First-principles data

We ran HSE06 hybrid DFT on wulfenite (lead molybdate) and found that its total magnetic moment per atom is 0.00 μB per atom.
We ran r2SCAN+rVV10 on orthorhombic zinc scandium selenide (ZnSc2Se4) in Pnma and found that its total magnetic moment per atom is 0.00 μB per atom.